Computed values

* Mn$_{6}$Co$_{5}$Ni(001) surface (Immm), 12.0 Å film: r²SCAN+rVV10 vacuum work function 4.5 eV
* Ti$_{3}$In(111) surface (Pm-3m), 7.1 Å film: r²SCAN+SOC vacuum work function 4.3 eV
* TiTa$_{2}$NbC$_{3}$ (R3m), neutral vacant carbon site (next to 3 Nb and 3 Ta), 28-atom cell: r²SCAN mean density of states in a window of roughly ±0.4 eV centred on E$_{F}$ 0.511 states/eV per atom
* VPt(101) surface (P4/mmm), 11.0 Å film: r²SCAN+D3(BJ)-ATM surface energy γ 2.7 J/m²